First-principles data

Crystal & Space group & Method & Magnetic moment per atom [μ_B/atom] \\
\hline
PtNi$_2$Fe$_4$ & P4/mmm & r2SCAN meta-GGA & 1.93 \\
LaMn3AlN4 & P-1 & r2SCAN meta-GGA & 0.00 \\
ZnCuMnP$_2$ & P2$_1$ & r²SCAN+rVV10 & 0.00 \\
Th3As4 & I-43d & r²SCAN+rVV10 & 0.00 \\